[DFT (r2SCAN)] Sn2RhCe (#63), 119Sn nuclear gamma resonance (NGR) spectrum: site-averaged isomer shift δIS (CaSnO3 or SnO2 reference) = 1.86 mm/s
[DFT (r2SCAN)] Sn2NiCa (#11), 119Sn nuclear gamma resonance (NGR) spectrum: site-averaged isomer shift δIS (CaSnO3 or SnO2 reference) = 1.85 mm/s
[r²SCAN+rVV10] Sn5Na2Br12 (#12), 119Sn nuclear gamma resonance (NGR) spectrum: site-averaged isomer shift δIS (CaSnO3 or SnO2 reference) = 3.94 mm/s
[DFT (r2SCAN)] Sn2AlBa2F11 (#145), 119Sn nuclear gamma resonance (NGR) spectrum: site-averaged isomer shift δIS (CaSnO3 or SnO2 reference) = 3.40 mm/s
[DFT (r2SCAN)] Y3Zn4Sn4 (Immm), 119Sn Mössbauer spectrum: site-averaged isomer shift δIS (CaSnO3 or SnO2 reference) = 1.66 mm/s
[DFT (r2SCAN)] Sn3PtLa (#65), 119Sn nuclear gamma resonance (NGR) spectrum: site-averaged isomer shift δIS (CaSnO3 or SnO2 reference) = 1.87 mm/s
[DFT (r2SCAN)] Sn5Pd3Sr2 (#72), 119Sn nuclear gamma resonance (NGR) spectrum: site-averaged isomer shift δIS (CaSnO3 or SnO2 reference) = 2.00 mm/s
[DFT (r2SCAN)] Sn3IrLa (#107), 119Sn nuclear gamma resonance (NGR) spectrum: site-averaged isomer shift δIS (CaSnO3 or SnO2 reference) = 1.97 mm/s